Calculations on a-Ti₀.₃₃Si₀.₆₇/Si interface model 2 with In_Si in plane 2 (site 1, 4 Si in the first shell) with a tunnelling model on r²SCAN (VASP, relaxed, force limit: 0.01, spin orbit: False) yield a log₁₀[ρc/(Ω cm²)] of -9.11.

Calculations on the S-doped a-Ti₀.₅₀Si₀.₅₀/Si contact (wide-cell sample 8, dopant on Si site 6 in plane 4, with 4 Si neighbors) with a tunnelling model on r²SCAN (VASP, relaxed) yield a log₁₀[ρc/(Ω cm²)] of -9.40.

With a tunnelling model on HSE06 + spin-orbit coupling, we obtain for a-Ti₀.₅₀Si₀.₅₀/Si interface model 1 with B_Si in plane 4 (site 1, 4 Si in the first shell) a log₁₀[ρc/(Ω cm²)] of -9.03.

Calculations on the Sb-for-Ge substitution at plane 4, site 3 (1 Ge + 3 Si coordination) in a-Ti₀.₅₀(Si,Ge)0.50-on-Si₀.₅Ge₀.₅ contact sample 4 with a tunnelling model on r²SCAN (VASP, relaxed) yield a log₁₀[ρc/(Ω cm²)] of -9.41.

Calculations on the As-doped a-Ti₀.₅₀Si₀.₅₀/Si contact (wide-cell sample 1, dopant on Si site 1 in plane 5, with 4 Si neighbors) with a tunnelling model on r²SCAN (VASP, unrelaxed) yield a log₁₀[ρc/(Ω cm²)] of -9.51.